We ran DFT (PBEsol) on a neutral palladium monovacancy (4-fold site) in tetragonal RhPd3Y2Ge4 (P-4m2, No. 115) (40 atoms per supercell) and found that its electronic DOS in a window of about ±0.4 eV centered on the Fermi energy is 0.505 states/eV per atom.
We ran HSE06 hybrid DFT on Br substituting for S (site 1 of 2) in Sc4S3 (Cmmm) (1 in 12) (remark: doubtful: it includes the strain energy of another functional's geometry) and found that its substitution energy is 2.44 eV.
We ran HSEsol on tetragonal ZnTa8 (I4/mmm, No. 139) and found that its electronic DOS in a window of about ±0.4 eV centered on the Fermi energy is 0.737 states/eV per atom.
We ran r2SCAN meta-GGA on monoclinic ordered Fe5Co6Al0.5In0.5 (C2/m, No. 12) and found that its formation energy per atom is -0.22 eV atom⁻¹.